{"formula": "LiZn2F5", "sg": "Cmcm", "xc": "r²SCAN", "average Bader volume per Li atom [Å³]": 3.1, "average Bader volume per Zn atom [Å³]": 8.9, "average Bader volume per F atom [Å³]": 14.7}
{"formula": "CaPdBi", "sg": "F-43m", "xc": "r2SCAN+rVV10", "average Bader volume per Ca atom [Å³]": 13.9, "average Bader volume per Pd atom [Å³]": 25.6, "average Bader volume per Bi atom [Å³]": 36.2}
{"formula": "MgBr2·H2O", "sg": "Pnma", "xc": "r2SCAN+rVV10", "average Bader volume per Mg atom [Å³]": 5.6, "average Bader volume per O atom [Å³]": 18.9, "average Bader volume per H atom [Å³]": 2.2, "average Bader volume per Br atom [Å³]": 37.2}
{"formula": "Ca4Ag", "sg": "I-42d", "xc": "r²SCAN", "average Bader volume per Ca atom [Å³]": 27.1, "average Bader volume per Ag atom [Å³]": 65.3}
{"formula": "Ba3Zn2Si4", "sg": "C2/m", "xc": "r²SCAN", "average Bader volume per Ba atom [Å³]": 28.2, "average Bader volume per Zn atom [Å³]": 20.6, "average Bader volume per Si atom [Å³]": 27.5}
{"formula": "Rb2AgVBr6", "sg": "C2/m", "xc": "r2SCAN+U+rVV10", "average Bader volume per Rb atom [Å³]": 29.2, "average Bader volume per Ag atom [Å³]": 19.8, "average Bader volume per V atom [Å³]": 10.3, "average Bader volume per Br atom [Å³]": 36.2}
{"formula": "YRuZn", "sg": "Pnma", "xc": "r²SCAN", "average Bader volume per Y atom [Å³]": 15.2, "average Bader volume per Ru atom [Å³]": 24.4, "average Bader volume per Zn atom [Å³]": 16.1}
{"formula": "TaNiAs2", "sg": "P-3m1", "xc": "r²SCAN", "average Bader volume per Ta atom [Å³]": 14.5, "average Bader volume per Ni atom [Å³]": 10.9, "average Bader volume per As atom [Å³]": 18.9}
{"formula": "FeSc7Cl12", "sg": "R-3", "xc": "r²SCAN", "average Bader volume per Fe atom [Å³]": 25.9, "average Bader volume per Sc atom [Å³]": 11.2, "average Bader volume per Cl atom [Å³]": 30.1}
{"formula": "MnZnSn4", "sg": "I4/mcm", "xc": "r²SCAN", "average Bader volume per Mn atom [Å³]": 14.4, "average Bader volume per Zn atom [Å³]": 17.0, "average Bader volume per Sn atom [Å³]": 25.6}
{"formula": "scheelite-type RbIO4", "xc": "r²SCAN", "average Bader volume per Rb atom [Å³]": 26.2, "average Bader volume per I atom [Å³]": 12.2, "average Bader volume per O atom [Å³]": 18.8}
{"formula": "TiAgB", "sg": "R3m", "xc": "r²SCAN", "average Bader volume per Ti atom [Å³]": 10.4, "average Bader volume per Ag atom [Å³]": 20.1, "average Bader volume per B atom [Å³]": 8.9}
{"formula": "Ba3Fe2ScO8", "sg": "P2/c", "xc": "r2SCAN+U", "average Bader volume per Ba atom [Å³]": 23.6, "average Bader volume per Fe atom [Å³]": 9.4, "average Bader volume per Sc atom [Å³]": 8.3, "average Bader volume per O atom [Å³]": 15.2}
{"formula": "Ti6VMn2", "sg": "C2/m", "xc": "r²SCAN", "average Bader volume per Ti atom [Å³]": 14.7, "average Bader volume per V atom [Å³]": 15.2, "average Bader volume per Mn atom [Å³]": 19.6}
{"formula": "Gd2CBr", "sg": "P6_3/mmc", "xc": "r²SCAN", "average Bader volume per Gd atom [Å³]": 18.3, "average Bader volume per C atom [Å³]": 19.4, "average Bader volume per Br atom [Å³]": 30.3}
{"formula": "Cu5InGe", "sg": "P4/mmm", "xc": "r²SCAN", "average Bader volume per Cu atom [Å³]": 13.4, "average Bader volume per In atom [Å³]": 17.0, "average Bader volume per Ge atom [Å³]": 15.6}
{"formula": "Fr2K5O2Cl3", "sg": "I4/mmm", "xc": "r2SCAN+rVV10", "average Bader volume per Fr atom [Å³]": 46.1, "average Bader volume per K atom [Å³]": 21.4, "average Bader volume per O atom [Å³]": 19.2, "average Bader volume per Cl atom [Å³]": 39.8}
{"formula": "CaNiAu", "sg": "Imma", "xc": "r²SCAN", "average Bader volume per Ca atom [Å³]": 13.2, "average Bader volume per Ni atom [Å³]": 16.3, "average Bader volume per Au atom [Å³]": 24.3}
{"formula": "La2YbH8", "sg": "Immm", "xc": "r²SCAN", "average Bader volume per La atom [Å³]": 19.9, "average Bader volume per Yb atom [Å³]": 15.9, "average Bader volume per H atom [Å³]": 8.6}
{"formula": "Mg4Zn3", "sg": "I4/mmm", "xc": "r²SCAN", "average Bader volume per Mg atom [Å³]": 12.3, "average Bader volume per Zn atom [Å³]": 26.6}
{"formula": "CoNiPt2", "sg": "Cmmm", "xc": "r²SCAN", "average Bader volume per Co atom [Å³]": 9.8, "average Bader volume per Ni atom [Å³]": 10.1, "average Bader volume per Pt atom [Å³]": 16.6}
{"formula": "Cs2VAs2", "sg": "Ibam", "xc": "r2SCAN+rVV10", "average Bader volume per Cs atom [Å³]": 40.0, "average Bader volume per V atom [Å³]": 12.8, "average Bader volume per As atom [Å³]": 41.5}
{"formula": "Sr7Ca", "sg": "Fm-3m", "xc": "r²SCAN", "average Bader volume per Sr atom [Å³]": 51.8, "average Bader volume per Ca atom [Å³]": 77.8}
{"formula": "EuGe2I6", "sg": "C2/m", "xc": "r2SCAN+rVV10", "average Bader volume per Eu atom [Å³]": 21.6, "average Bader volume per Ge atom [Å³]": 19.6, "average Bader volume per I atom [Å³]": 47.2}
{"formula": "SrMn2CrF8", "sg": "Cmmm", "xc": "r2SCAN+U", "average Bader volume per Sr atom [Å³]": 17.1, "average Bader volume per Mn atom [Å³]": 10.6, "average Bader volume per Cr atom [Å³]": 10.5, "average Bader volume per F atom [Å³]": 15.9}
{"formula": "Ce2H2ICl3", "sg": "P3m1", "xc": "r2SCAN+rVV10", "average Bader volume per Ce atom [Å³]": 19.2, "average Bader volume per H atom [Å³]": 8.1, "average Bader volume per I atom [Å³]": 41.8, "average Bader volume per Cl atom [Å³]": 30.7}
{"formula": "Ti3TeI4Br3", "sg": "P3m1", "xc": "r2SCAN+U+rVV10", "average Bader volume per Ti atom [Å³]": 11.3, "average Bader volume per Te atom [Å³]": 41.9, "average Bader volume per I atom [Å³]": 42.3, "average Bader volume per Br atom [Å³]": 36.3}
{"formula": "Ni5Si3", "sg": "C2/c", "xc": "r²SCAN", "average Bader volume per Ni atom [Å³]": 11.0, "average Bader volume per Si atom [Å³]": 11.4}
{"formula": "Ti3Se5", "sg": "P-1", "xc": "r²SCAN", "average Bader volume per Ti atom [Å³]": 10.0, "average Bader volume per Se atom [Å³]": 28.0}
{"formula": "Ca3PtGa3Ge2", "sg": "P-62m", "xc": "r²SCAN", "average Bader volume per Ca atom [Å³]": 13.4, "average Bader volume per Pt atom [Å³]": 27.4, "average Bader volume per Ga atom [Å³]": 18.7, "average Bader volume per Ge atom [Å³]": 28.8}
{"formula": "TiTa5C6", "sg": "C2/m", "xc": "r²SCAN", "average Bader volume per Ti atom [Å³]": 8.0, "average Bader volume per Ta atom [Å³]": 10.7, "average Bader volume per C atom [Å³]": 11.7}
{"formula": "Y6As2P3S", "sg": "C2/m", "xc": "r²SCAN", "average Bader volume per Y atom [Å³]": 15.2, "average Bader volume per As atom [Å³]": 32.7, "average Bader volume per P atom [Å³]": 31.0, "average Bader volume per S atom [Å³]": 29.0}